We ran r2SCAN meta-GGA on Co3Ni5Si4 (space group P3m1) and found that its volume is 11 Å³/atom. When Pd2CuSn4 (space group R-3m) (+2% biaxial strain in the (11-20) plane) is calculated with GAM, the volume is 23 Å³/atom.